Computed values

Mg+Zr co-substituted Al0.75Sc0.25N in the zinc blende structure (cation site fractions: Mg 4.17%, Zr 4.17%), zero pressure, one Al32Sc12Zr2Mg2N48 SQS | r2SCAN+rVV10 (remark: not checked against measurements) | energy above the wurtzite phase 116.3 meV per formula unit
rs-Zn0.67Mg0.33O with 4.17% Hf and 4.17% charge-compensating vacancies on the cation sites, zero pressure, one Zn28Mg16Hf2O48 SQS | LDA (remark: the same calculation in r2SCAN+rVV10 missed its lab check) | energy above the wurtzite phase -12.3 meV per formula unit